First-principles data

Within r2SCAN ΔSCF on r2SCAN+rVV10 geometries, an O atom (in a molecule with no bond to the surface; bonded to H and C; donating an H bond to O) of intact adsorbed tBuCOOH on non-crystalline SiO<sub>2</sub> carrying 4.1 OH per nm² of surface (coverage 0.69 per nm²) (remark: its lab check passed, but had no case like this; one small patch, and a learned potential made the glass; the surface is metastable, as it has a lower form) is found to have an O 1s core-level binding energy (CLBE, from the surface's pre-adsorption vacuum level, aligned to one measured peak) of 539.46 eV, an O 1s core-level shift with respect to the substrate line of 1.26 eV, an initial-state part of BE(O 1s) − BE(substrate O 1s) of 0.97 eV and a ΔBE_final(O 1s) vs. substrate peak of 0.29 eV.
An O atom (in C5H7O2; bonded to C, and to 2 Hf of the surface) of reacted acetylacetone (enol) (split into C5H7O2 (on Hf) and H (on N)) on aminated m-HfO<sub>2</sub>(001) (3.8 μ-NH<sub>2</sub> nm⁻², 3.8 μ-OH nm⁻²) (coverage 0.95 per nm²) was studied in PBEsol ΔSCF on r2SCAN+rVV10 geometries (remark: its lab check passed, but had no case like this; the surface is metastable, as it has a lower form; other products may be lower), where its O 1s core-level binding energy (CLBE, from the surface's pre-adsorption vacuum level, aligned to one measured peak) equals 536.65 eV and its O 1s core-level shift with respect to the substrate line equals 1.83 eV.
Within PBEsol ΔSCF on r2SCAN+rVV10 geometries, an O atom (in C3H2CoNO4; bonded to N, and to 2 Ru of the surface) of reacted Co(CO)3(NO) (turned into C3HCoNO4 (with H from the slab, on H and Ru)) on 1 ML H(fcc)/Ru(0001) (coverage 0.99 per nm²) (remark: its lab check passed, but had no case like this; other products may be lower) is found to have a BE(O 1s) relative to the Fermi edge with single-line experimental calibration of 531.40 eV.
Within HSE06 ΔSCF on r2SCAN+rVV10 geometries, an O atom (bonded to C, and to Al of the surface; one of 2 alike) of intact adsorbed CoCp(CO)2 on pristine (0001) facet of α-phase Al<sub>2</sub>O<sub>3</sub> (coverage 0.73 per nm²) (remark: its lab check passed, but had no case like this; less sure, as electrons probably drifted into a level that the hole pulls down) is found to have an O 1s core-level binding energy (CLBE, from the surface's pre-adsorption vacuum level, aligned to one measured peak) of 539.86 eV and an O 1s core-level shift with respect to the substrate line of 4.62 eV.
The mean line of the regular O atoms 3 to 5.5 Å from the metal in the monoclinic HfO2(001) in a stack of monoclinic HfO<sub>2</sub>(001) sandwiched between TaC(001) electrodes was studied in r2SCAN ΔSCF (remark: one small model of the interface; the oxide's binding energies are probably too high), where its O 1s XPS peak position in binding energy (E<sub>F</sub> = 0, calibrated to one measured peak) equals 531.59 eV.
Within r2SCAN ΔSCF on r2SCAN+rVV10 geometries, an O atom (bonded to 2 Si of the surface) of reacted MoO2Cl2 (split into Cl2MoO (on N) and O (on Si)) on Si(100)-(2×1), with one NH2 and one H on each dimer, and every NH2 on the same side of the row (coverage 0.85 per nm²) (remark: its lab check passed, but had no case like this; other products may be lower) is found to have an O 1s core-level binding energy (CLBE, from the surface's pre-adsorption vacuum level, aligned to one measured peak) of 535.56 eV.
Within r2SCAN ΔSCF on r2SCAN+rVV10 geometries, a surface O atom (bonded to Ga and In, and to Zr of the adsorbate; 0.4 Å below the adsorbate-free surface's top heavy atom) beside reacted Zr(NMe2)4 (turned into C8H25N4Zr (with H from the slab, on Ga and O)) on non-crystalline InGaZnO<sub>4</sub> carrying 6.9 OH per nm² of surface (coverage 0.86 per nm²) (remark: its lab check passed, but had no case like this; one small patch, and a learned potential made the glass; the surface is metastable, as it has a lower form; other products may be lower) is found to have an O 1s core-level binding energy (CLBE, from the surface's pre-adsorption vacuum level, aligned to one measured peak) of 534.50 eV, an O 1s core-level shift with respect to the substrate line of -0.04 eV, an initial-state part of BE(O 1s) − BE(substrate O 1s) of -0.17 eV and a ΔBE_final(O 1s) vs. substrate peak of 0.13 eV.
Within r2SCAN ΔSCF, an O atom (bonded to 4 Al at 1.82 to 1.96 Å; 4.3 Å into the amorphous Al2O3 from the electrode's outer plane) in a stack of amorphous Al<sub>2</sub>O<sub>3</sub> film with TaN(001) top and bottom electrodes and 4.8 × 10¹⁴ cm⁻² of extra oxygen (remark: atoms' shifts narrowly missed their lab check; one small model of the interface; the stack has a lower, rebuilt form; the oxide's binding energies are probably too high) is found to have an O 1s XPS peak position in binding energy (E<sub>F</sub> = 0, calibrated to one measured peak) of 531.96 eV.